{"compound": "migration of H interstitials along the (113) twin boundary in TiSi₂ with the C54 structure", "system": "a, b, c in order of increasing length", "method": "PBEsol", "remark": "not checked against measurements", "energy change on moving the defect from bulk TiSi₂ to the boundary (negative if energetically favourable) [eV]": -0.59}